rhombohedral C7 Hf3 Ta4 [R3̄m] / PBEsol / formation energy -0.83 eV per atom
ZrTi3Ni4Ge4 [P-43m] / PBEsol / formation energy -0.76 eV per atom
chalcopyrite CuInTe₂ / PBEsol / formation energy -0.21 eV per atom; vs observed: formation enthalpy = -107.1 kJ/mol
VCrFe10Pd4 [Cmmm] / PET-OMat-S (machine-learned potential) (remark: doubtful: it relaxed to a cell whose proportions differ from the given one's by over 8%) / formation energy 0.03 eV per atom